Calculated properties

Q: What does HSE03 give for Ta4W2Ti3 (P-3m1) (on the lattice of Ta4W2Mo3)?
A: The calculated electronic band gap is 0.00 eV.